DFT results

BEEF-vdW predicts that ordered RuGe0.25Si0.75 (space group R3) has a formation enthalpy of -0.51 eV atom⁻¹.
HSE06 gives CdZn3Pb2O8 (space group R-3m) a calculated min. direct gap of 0.703 eV.
r2SCAN predicts that Br1 Cl2 Cs2 Cu2 I1 (space group Amm2) (+4.5% axial strain in the [001] direction) has a volume of 32.5 A^3/atom.
r2SCAN+D3(BJ) predicts that magnesium hafnate (space group R-3) has a frequency of the lowest Γ-point optical mode (negative values denote imaginary frequencies) of 132.8 1/cm, a direction-averaged optical dielectric constant of 3.715, a direction-averaged n(0) of 1.927 and a birefringence (ne − no) of -0.137.
HSE06 predicts that BeHg4SSe4 (space group R3m) has a calculated min. direct gap of 0.311 eV and a harmonic mean of the directional hole effective masses of 0.102 m_0.
Stillinger-Weber (force field) gives Hg3 S1 Se1 Te1 (space group P21) an arithmetic mean of the Voigt and Reuss shear moduli of 18.35 GPa, a Young's modulus (Voigt–Reuss–Hill average) of 49.33 GPa, a highest zone-center phonon frequency of the computed cell of 336.6 1/cm, a ΔH_mix relative to Hg3SSe2 (Cmc21) and Hg3STe2 (Cmc21) of 2.263 meV per atom, a νH of 0.344 and a speed of sound (longitudinal, polycrystalline) of 3.089 km/s.
r2SCAN+rVV10 gives the barium zirconium vanadium oxide BaZrV2O8 (space group P-3m1) a volume of 16.5 A^3/atom.
PBEsol predicts that LiZrIrSn (space group F-43m) (remark: without LO-TO splitting) has a highest-frequency Γ mode without LO–TO splitting of 391 1/cm.
MACE-MPA-0 (machine-learned potential) predicts that RuPdGe2 (space group P4/mmm) has a frequency of the lowest Γ-point optical mode (negative values denote imaginary frequencies) of 24.49 1/cm.
r2SCAN predicts that BaPdSiGe2 (space group I4mm) has a phonon resistivity ρph perpendicular to c at T = 300 K of 18.17 μΩ·cm, a c-axis electron-phonon resistivity at 300 K of 32.67 μΩ·cm, an electron-phonon coupling constant λ of 0.523 and an electron mean free path at 300 K of 7.510 nm.
r2SCAN predicts that the Ca-Sc-Ag compound Ca2ScAg3 (space group P4/mmm) has a phonon resistivity ρph perpendicular to c at T = 300 K of 14.45 μΩ·cm, a c-axis electron-phonon resistivity at 300 K of 22.26 μΩ·cm, an electron-phonon coupling constant λ of 0.322 and an electron mean free path at 300 K of 7.688 nm.
r2SCAN gives Cd2 O6 P1 Y1 (space group R-3) (remark: without LO-TO splitting) a highest-frequency Γ mode without LO–TO splitting of 802 1/cm.